Simulation summary

GGA-PBE gives GaInGe [P6₃/mmc] (cell parameters taken from InAlGe) (remark: doubtful) a density of states within about 0.2 eV of the Fermi energy of 0.388 states/eV per atom.

rev-vdW-DF2 predicts that zircon (ZrSiO₄) ((100) in-plane biaxial strain of +1.5%) has a theoretical minimum direct energy gap of 4.556 eV.